{"formula": "triclinic EuWO4Cl", "sg": "P-1", "xc": "DFT-r2SCAN", "calculated band gap [eV]": 0.45}
{"formula": "trigonal Pb3Zn3(TeO6)(PO4)2", "sg": "P321", "xc": "DFT-r2SCAN", "electronic contribution to the dielectric constant from r2SCAN": 3.74}
{"formula": "Mn3Si", "sg": "P63/mmc", "xc": "DFT-r2SCAN", "site magnetic moment (max.) [μ_B]": 3.35, "μ_0M [T]": 0.55, "absolute value of the spin polarization at E_F [%]": 21, "magnetic energy difference ΔE = E_other − E_FM (lowest-energy other order) [meV per magnetic atom]": -83, "experiment": "Mn3Si (D0_3, Fm-3m): ordered moment = 0.19 μB (for Mn, 4.2 K, B/D sites)"}
{"formula": "ZrPtAl", "sg": "Pnma", "xc": "DFT-r2SCAN", "net magnetization [μB per atom]": 0.00}
{"formula": "rhombohedral NiTi3S6 (nickel titanium sulfide)", "sg": "R-3", "xc": "DFT-r2SCAN", "formation energy per atom [eV/atom]": -1.40}
{"formula": "tetragonal Tl4CdTe3 (thallium cadmium telluride)", "sg": "I4/mcm", "xc": "DFT-r2SCAN", "formation energy per atom [eV/atom]": -0.35}
{"formula": "cubic Ca-Sm-Mg-Cu compound Ca3SmMgCu", "sg": "F-43m", "xc": "r2SCAN+U", "E(trivalent) − E(divalent) [eV per ion]": -0.17, "divalent-to-trivalent volume collapse [%]": 4.3}
{"formula": "monoclinic LiYSiSe4", "sg": "P2_1", "case": "start: r²SCAN", "xc": "GW (G0W0 from r2SCAN)", "calculated band gap [eV]": 3.65}
{"formula": "HeSiO2", "sg": "P3121", "xc": "PBE0", "calculated band gap [eV]": 9.70}
{"formula": "hexagonal Sm-Pd-Pb compound SmPdPb", "sg": "P-62m", "xc": "DFT-PBE", "formation energy per atom [eV/atom]": -0.72}
{"formula": "hexagonal ordered Sr0.5Ca0.5AgP", "sg": "P6_3/mmc", "xc": "DFT-HSE06", "calculated band gap [eV]": 0.56}
{"formula": "orthorhombic Sr3Fe2O5 (strontium iron oxide)", "sg": "Immm", "xc": "r2SCAN+U+rVV10", "volume per atom [A^3/atom]": 14.4}